Task: estimate the GGA-PBEsol result for AgIn3As2Te2 (space group P-4m2, #115).
Answer: K0 50 GPa

Q: What does GGA-PBEsol give for Ti5Pt3 (space group P-4m2, #115)?
A: The K0 is 194 GPa.

Q: What does GGA-PBEsol give for Cd4SSe2Te (space group Amm2)?
A: The K0 is 50 GPa.

Q: What does GGA-PBEsol give for HfTi3Ru2Pt2Sb4 (space group C2, #5)?
A: The K0 is 157 GPa.

Q: What does GGA-PBEsol give for ScAl4P5 (space group I-4, #82)?
A: The K0 is 81 GPa.

Q: What does PET-OMat-S (machine-learned potential) give for GaBNSb (space group P3m1, #156)?
A: The K0 is 95 GPa.

Task: estimate the PET-OMAD-S (machine-learned potential) result for AgCuZnSiS4 (space group I-4, #82).
Answer: K0 80 GPa

Task: estimate the GGA-PBEsol result for V5Au (space group Cmmm, #65).
Answer: K0 203 GPa

Q: What does PET-MAD-S 1.6 (machine-learned potential) give for Mg4LaAl3 (space group P4/mmm, #123)?
A: The K0 is 50 GPa.

Q: What does PET-OMat-S (machine-learned potential) give for Zr2Co3Al (space group R-3m, #166)?
A: The K0 is 160 GPa.

Task: estimate the GGA-PBEsol result for Rh4Sb3AsSe4 (space group R3, #146).
Answer: K0 136 GPa

Q: What does GGA-PBEsol give for ordered Mg0.8Zn0.2S (space group I-4m2, #119)?
A: The K0 is 62 GPa.

Q: What does GGA-PBEsol give for SrMgAl3 (space group I-4m2, #119)?
A: The K0 is 51 GPa.

Task: estimate the PET-OMat-S+D3(BJ) (machine-learned potential) result for CaAg2SiTe4 (space group I-42m, #121) (remark: doubtful: it relaxed to a cell whose proportions differ from the given one's by over 8%).
Answer: K0 37 GPa

Q: What does PET-OMat-S (machine-learned potential) give for CsMgAgTe2 (space group I-4m2, #119)?
A: The K0 is 19 GPa.

Task: estimate the GGA-PBEsol result for NaK2Br3 (space group I4/mmm, #139).
Answer: K0 17 GPa

Task: estimate the GGA-PBEsol result for Mg4AuCu (space group I422, #97).
Answer: K0 65 GPa

Task: estimate the rVV10 result for Zr3S2Se2Te2 (space group P3m1, #156).
Answer: K0 33 GPa

Task: estimate the PET-MAD-S 1.6 (machine-learned potential) result for MgCd2Zn2Se5 (space group I-4m2, #119).
Answer: K0 53 GPa

Task: estimate the MACE-MPA-0 (machine-learned potential) result for GeSn8C (space group R3m, #160).
Answer: K0 42 GPa

Q: What does GGA-PBEsol give for Ba2Sr2Ti2Te3Se5 (space group P1)?
A: The K0 is 24 GPa.

Task: estimate the PBE0-1/3 result for CdZn4STe4 (space group I-4, #82).
Answer: K0 52 GPa

Task: estimate the LDA result for magnesium germanium nitride (space group R-3m, #166).
Answer: K0 215 GPa

Q: What does SevenNet-0 (machine-learned potential) give for TaZnAl2 (space group I-4m2, #119)?
A: The K0 is 136 GPa.